Calculated properties

SiO2 (P41212), α-cristobalite, uniaxial tension along [100], other stresses relaxed
functional: DFT-r2SCAN
strain energy (at 1% tensile strain): 0.2 meV/atom
strain energy (at 2.5% tensile strain): 1.5 meV/atom
strain energy (at 5% tensile strain): 6.0 meV/atom
strain energy (at 6.2% tensile strain): 9.4 meV/atom
strain energy (at 6.9% tensile strain): 11.4 meV/atom
strain energy (at 7.5% tensile strain): 13.5 meV/atom

WSe2 (P63/mmc), 2H polytype, in shear on (0001) along [1-100], other stresses relaxed
functional: r2SCAN+rVV10
strain energy (at 6.1% shear strain): 3.0 meV/atom
strain energy (at 7% shear strain): 3.7 meV/atom
strain energy (at 10.5% shear strain): 4.5 meV/atom

CuPd (Pm-3m), under uniaxial tension along [100], all other stress components relaxed
functional: DFT-r2SCAN
strain energy (at 1% tensile strain): 0.2 meV/atom
strain energy (at 2.5% tensile strain): 1.3 meV/atom

BAs (F-43m), under uniaxial compression along [111], all other stress components relaxed
functional: DFT-r2SCAN
strain energy (at 12% compressive strain): 250.5 meV/atom
strain energy (at 14% compressive strain): 348.7 meV/atom
strain energy (at 16% compressive strain): 464.7 meV/atom
strain energy (at 18% compressive strain): 598.4 meV/atom
strain energy (at 20% compressive strain): 749.5 meV/atom
strain energy (at 22% compressive strain): 916.9 meV/atom

CdS (F-43m), under (111)[11-2] shear, all other stress components relaxed
functional: DFT-r2SCAN
strain energy (at 1.4% shear strain): 0.2 meV/atom
strain energy (at 3.5% shear strain): 1.1 meV/atom
strain energy (at 7% shear strain): 4.2 meV/atom
strain energy (at 10.5% shear strain): 8.9 meV/atom
strain energy (at 14% shear strain): 15.1 meV/atom
strain energy (at 17.5% shear strain): 22.5 meV/atom

AlSb (F-43m), under (111)[-1-12] shear, all other stress components relaxed
functional: DFT-r2SCAN
strain energy (at 21% shear strain): 125.6 meV/atom
strain energy (at 24.5% shear strain): 171.7 meV/atom
strain energy (at 28% shear strain): 222.4 meV/atom
strain energy (at 31.5% shear strain): 273.9 meV/atom

CdTe (F-43m), in tension along [210], other stresses relaxed
functional: DFT-r2SCAN
strain energy (at 1% tensile strain): 0.3 meV/atom
strain energy (at 2.5% tensile strain): 2.2 meV/atom
strain energy (at 5% tensile strain): 8.8 meV/atom
strain energy (at 7.5% tensile strain): 19.7 meV/atom
strain energy (at 10% tensile strain): 34.5 meV/atom
strain energy (at 12.5% tensile strain): 52.8 meV/atom

HfC (Fm-3m), under (111)[11-2] shear, all other stress components relaxed
functional: DFT-r2SCAN
strain energy (at 1.4% shear strain): 1.6 meV/atom
strain energy (at 3.5% shear strain): 9.8 meV/atom
strain energy (at 7% shear strain): 39.5 meV/atom
strain energy (at 10.5% shear strain): 88.8 meV/atom
strain energy (at 14% shear strain): 156.8 meV/atom
strain energy (at 17.5% shear strain): 242.2 meV/atom

CuBe (Pm-3m), under (110)[1-11] shear, all other stress components relaxed
functional: DFT-r2SCAN
remark: the structure may change to another form before the highest stress
strain energy (at 20.1% shear strain): 38.4 meV/atom
strain energy (at 21% shear strain): 40.8 meV/atom
strain energy (at 24.5% shear strain): 50.7 meV/atom
strain energy (at 26.2% shear strain): 56.0 meV/atom
strain energy (at 28% shear strain): 61.2 meV/atom

TiN (Fm-3m), ordered alloy with Nb on 1 of 8 Ti sites, neutral Ti7NbN8 cell of symmetry Fm-3m, in tension along [100], other stresses relaxed
functional: DFT-r2SCAN
strain energy (at 1% tensile strain): 1.7 meV/atom
strain energy (at 2.5% tensile strain): 9.8 meV/atom
strain energy (at 5% tensile strain): 35.5 meV/atom
strain energy (at 7.5% tensile strain): 72.7 meV/atom
strain energy (at 10% tensile strain): 117.5 meV/atom
strain energy (at 12.5% tensile strain): 165.9 meV/atom

PtCoO2 (R-3m), delafossite structure, in shear on (0001) along [0-110], other stresses relaxed
functional: DFT-r2SCAN
remark: run without spin, though a magnetic state lies lower at the highest stress
strain energy (at 21% shear strain): 129.3 meV/atom
strain energy (at 24.5% shear strain): 179.8 meV/atom
strain energy (at 28% shear strain): 240.1 meV/atom
strain energy (at 31.5% shear strain): 310.6 meV/atom
strain energy (at 35% shear strain): 391.4 meV/atom
strain energy (at 38.5% shear strain): 478.9 meV/atom

TiSi2 (P6222), C40 structure, in shear on (0001) along [01-10], other stresses relaxed
functional: DFT-r2SCAN
strain energy (at 1.4% shear strain): 0.9 meV/atom
strain energy (at 3.5% shear strain): 5.4 meV/atom
strain energy (at 7% shear strain): 21.2 meV/atom
strain energy (at 10.5% shear strain): 46.5 meV/atom
strain energy (at 14% shear strain): 79.2 meV/atom
strain energy (at 17.5% shear strain): 116.5 meV/atom

NbSi2 (P6222), C40-type, [2-1-10] tensile loading, transverse and shear stresses relaxed
functional: DFT-r2SCAN
strain energy (at 1% tensile strain): 1.5 meV/atom
strain energy (at 2.5% tensile strain): 9.2 meV/atom
strain energy (at 5% tensile strain): 34.6 meV/atom
strain energy (at 7.5% tensile strain): 72.9 meV/atom
strain energy (at 10% tensile strain): 121.3 meV/atom
strain energy (at 12.5% tensile strain): 177.0 meV/atom

GaSb (F-43m), uniaxial deformation normal to the (110) planes, Poisson effect suppressed
functional: DFT-r2SCAN
strain energy (at 1.2% tensile strain): 1.3 meV/atom
strain energy (at 3% tensile strain): 7.9 meV/atom
strain energy (at 6% tensile strain): 30.0 meV/atom
strain energy (at 9% tensile strain): 63.3 meV/atom
strain energy (at 12% tensile strain): 105.6 meV/atom
strain energy (at 15% tensile strain): 154.5 meV/atom

NbAl3 (I4/mmm), D022 structure, in shear on (001) along [110], other stresses relaxed
functional: DFT-r2SCAN
strain energy (at 1.4% shear strain): 1.1 meV/atom
strain energy (at 3.5% shear strain): 7.0 meV/atom
strain energy (at 7% shear strain): 27.6 meV/atom
strain energy (at 10.5% shear strain): 61.0 meV/atom
strain energy (at 14% shear strain): 106.0 meV/atom
strain energy (at 17.5% shear strain): 160.5 meV/atom

Al3Sc (Pm-3m), L12 structure, in biaxial tension in (110), equal strains in the plane, free along its normal
functional: DFT-r2SCAN
strain energy (at 0.8% biaxial strain): 1.5 meV/atom
strain energy (at 2% biaxial strain): 9.4 meV/atom
strain energy (at 4% biaxial strain): 35.0 meV/atom
strain energy (at 6% biaxial strain): 74.3 meV/atom
strain energy (at 8% biaxial strain): 124.9 meV/atom
strain energy (at 10% biaxial strain): 183.8 meV/atom